Within r2SCAN+rVV10, a (1 0 0)-oriented Y2Cr2CSi2 surface [C2/m, #12] (8.5 Å film) is found to have an electronic DOS in a window of about ±0.2 eV centered on the Fermi energy of 0.497 states/eV per atom, a spin polarisation of the electronic states near the Fermi level of 30.61 % and a max. atomic spin moment m_s of 3.097 μ_B.